DFT results

Task: estimate the PBEsol result for a Li(Pd) center (site 3 of 6) in trigonal CoPd (space group No. 156) (5.56% Li doping).
Answer: lattice constant a 2.632 Å, lattice constant c 25.26 Å, mean distance from the doped site to its 12 nearest neighbours 2.696 Å and change in volume per atom -0.682 %

Q: What does r²SCAN give for a Cd(Au) center in tetragonal CuAuO2 (space group No. 98) (1/8 substitution)?
A: The lattice constant a is 4.389 Å, the lattice constant c is 10.64 Å, the mean distance from the doped site to its 4 nearest neighbours is 2.208 Å and the change in volume per atom is 0.226 %.

Task: estimate the r²SCAN result for tetragonal Hf2GeAs3 (space group No. 115).
Answer: lattice constant a 3.690 Å and lattice constant c 8.173 Å

Task: estimate the r²SCAN result for Ge substituting for N in CuCNS (space group P63mc) (1 in 8).
Answer: lattice constant a 3.778 Å, lattice constant c 11.13 Å, mean distance from the doped site to its nearest neighbour 1.703 Å and change in volume per atom 1.562 %

Q: What does r²SCAN give for a Zr(V) center in CsCl-type VRu (1/16 substitution)?
A: The lattice constant a is 3.005 Å, the mean distance from the doped site to its 8 nearest neighbours is 2.707 Å and the change in volume per atom is 1.933 %.

Q: What does r²SCAN give for a Ca(Zn) center in chalcopyrite-type ZnSiP2 (1/8 substitution)?
A: The lattice constant a is 5.459 Å, the lattice constant c is 10.47 Å, the mean distance from the doped site to its 4 nearest neighbours is 2.642 Å and the change in volume per atom is 3.352 %.

Task: estimate the r²SCAN result for rhombohedral TiSi5C6 (space group No. 146).
Answer: lattice constant a 5.439 Å and lattice constant c 15.13 Å

Q: What does r²SCAN give for a Cr(Mo) center in orthorhombic ScMoNi6 (space group No. 25) (1/4 substitution)?
A: The lattice constant a is 4.119 Å, the lattice constant b is 5.113 Å, the lattice constant c is 4.525 Å, the mean distance from the doped site to its 12 nearest neighbours is 2.549 Å and the change in volume per atom is -0.410 %.

Q: What does r²SCAN give for monoclinic Ge7Si2C3 (space group No. 8)?
A: The lattice constant a is 11.92 Å, the lattice constant b is 3.582 Å and the lattice constant c is 10.23 Å.

Task: estimate the rVV10 result for Ge4Sb4S5Te5 (space group Cm).
Answer: lattice constant a 35.26 Å, lattice constant b 4.109 Å, lattice constant c 7.072 Å and β of the conventional cell 93.21 °

Task: estimate the r²SCAN result for an As(Pd) center in pyrite-type PdN2 (space group No. 205) (25% As doping).
Answer: lattice constant a 4.893 Å and mean distance from the doped site to its 6 nearest neighbours 2.133 Å

Q: What does r²SCAN give for Rh3Pt (space group P63/mmc)?
A: The lattice constant a is 5.422 Å and the lattice constant c is 4.451 Å.